First-principles data

Compound; Symmetry; System; Functional; Remark; Result
the reaction cyclo[CH(SiI2)CHCHCHCH]* → cyclo[CH(SiI)CHCHCHCH]* + I* on Si-terminated HfSi(210) (axes b < c < a); -; -; harmonic transition-state theory on optB88-vdW//rev-vdW-DF2; the same calculation in rev-vdW-DF2 missed its lab check on barriers; "log₁₀ of the forward rate constant k_f (s⁻¹) at 200 °C 12.3; log₁₀ of the forward rate constant k_f (s⁻¹) at 300 °C 12.3; log₁₀ of the forward rate constant k_f (s⁻¹) at 400 °C 12.4; log₁₀(k_−1/s⁻¹), reverse step, per site with θ = 1 for each reacting adsorbate, T = 300 °C 10.9"
gaseous AlCl(OMe); -; name: chloro(methoxo)aluminium; G0W0@ωB97X-D3(BJ)//ωB97X-D3(BJ); not checked against measurements; "IE of occupied level 1, numbered from the top with degenerate levels merged 8.9 eV; IE of occupied level 2, numbered from the top with degenerate levels merged 11.2 eV; IE of occupied level 3, numbered from the top with degenerate levels merged 11.4 eV; IE of occupied level 4, numbered from the top with degenerate levels merged 12.2 eV; IE of occupied level 5, numbered from the top with degenerate levels merged 13.8 eV; IE of occupied level 6, numbered from the top with degenerate levels merged 14.1 eV"
cubic Y₂O₃; -; titanium replacing yttrium (Ti(Y)), at the Y site with 6 O neighbors (average distance 2.28 Å), spin moment 1 μB in the +2 charge state and 0 μB in the +1 charge state, with the +1 charge state in a metastable structure; HSE06; "the host also self-traps holes; such energies were too low in their lab check"; vertical optical ionization energy, hole to the valence band, initial charge state +2 1.77 eV
MoP; P-6m2; B trapped at a vacancy of P; RPBE on rescaled r²SCAN geometries; not checked against measurements; "log10 of the vacancy concentration per host atom required to trap 50% of the B at 100 °C -55.9; log10 of the vacancy concentration per host atom required to trap 50% of the B at 400 °C -31.2; log10 of the vacancy concentration per host atom required to trap 50% of the B at 800 °C -19.7"
a free-standing (101) film of 8 cation layers cut from polar orthorhombic (Pca21) ZrO2; -; polar axis c, with 1 HF taken up on each face per 37 Å² cell; r²SCAN+rVV10; "not checked against measurements; it may have no barrier to the lower form; only metastable"; "mean bond length of F bound to 1 cation (at the polarization's negative face) 1.91 Å; mean Bader charge of F bound to 1 cation (at the polarization's negative face) -0.70 e; mean d(M–O_2c) at the P⁻ surface 1.96 Å; avg. O Bader charge (bound to 2 cations, negative polar face) -1.23 e; mean d(M–O_3c) at the P⁻ surface 2.13 Å; avg. O Bader charge (bound to 3 cations, negative polar face) -1.32 e"
alpha-quartz SiO2; P3221; Sn on Si's site next to interstitial O, in its lowest form at each charge; r²SCAN; "the supercell may bias an open shell's anisotropy; not checked against measurements"; "∂E^f/∂ε_biax, (001) plane, tensile ε > 0, q = +2, E_F = VBM -54 meV/%; lowest slope of formation energy vs. tensile strain among defect orientations, uniaxial stress along [100], charge +2, Fermi level at the valence band maximum -60 meV/%; formation energy change per unit tensile strain under [100] uniaxial stress, highest value over orientations, q = +2, E_F at the valence band maximum 29 meV/%"
amorphous mixed oxide of indium, gallium and zinc in the atomic proportions 1:4:1; -; "O atom (bonded to 3 Ga; 2.74 Å from the defect) at an O vacancy (charge 0; the missing O was bonded to 1 In and 2 Ga; nearest metals In at 1.2 Å, Ga at 1.6 Å, Ga at 3.2 Å, Ga at 3.3 Å and Ga at 3.4 Å)"; r²SCAN; "not checked against measurements; a learned potential made the glass; includes a lasting rearrangement of the glass; with the core hole its sign may differ"; "initial-state ΔBE(O 1s) vs. the O mean in the defect-free film 0.38 eV; initial-state chemical shift of the O 1s XPS binding energy from the same atom's defect-free value -0.35 eV"
alpha-Al₂O₃; -; zirconium replacing aluminum adjacent to calcium replacing aluminum (Zr(Al)–Ca(Al)), charge +2, spin 1, about C1 symmetry, nucleus: Al with 6 O at 1.80 to 2.19 Å, 2.19 Å from the atom with the most spin; HSE06; the isotropic part lacks core polarization; "isotropic hyperfine parameter a for ²⁷Al -11.4 MHz; b(²⁷Al) = (A_∥ − A_iso)/2 0.29 MHz"